GaAlN2 [P3m1], (11-20) surface, 9.4 Å film | DFT-PBE | valence band maximum below the vacuum level 5.8 eV
(010) Al3As6Ga2In surface [#8], 6.1 Å film | DFT-PBEsol | electron affinity 5.0 eV
Al2NP [#160] | PET-OMat-S (machine-learned potential) | formation energy -0.7 eV per atom
ordered InTe0.5Se0.5 [#123] | DFT-PBE | theoretical density 6.325 g/cm^3 | ⟨d_NN⟩ 3.055 Å | Te–neighbour distance averaged over the 6 closest atoms 3.059 Å | Se–neighbour distance averaged over the 6 closest atoms 3.059 Å
beta-PbO [Pbcm], sheet, 3 layers | PBE+D3(BJ) | calculated VBM–CBM gap 2.2 eV; vs observed: bulk PbO (orthorhombic, Pbcm): band gap 2.67 eV (300 K, indirect)
Al3As2GaPSb [#6] | PBEsol+D3 (remark: doubtful: it includes the strain energy of another functional's geometry) | enthalpy of mixing ΔH_mix from the Pm end members GaAl3PAs3 and GaAl3PSb3 21.16 meV per atom
Hf2NP [R-3m], C substituting for N, 25% C | DFT-PBE | DOS near E_F (about ±0.4 eV) 0.258 states/eV per atom
AlInPSb [#160] | HSE06@PBE | calculated minimum direct band gap 0.727 eV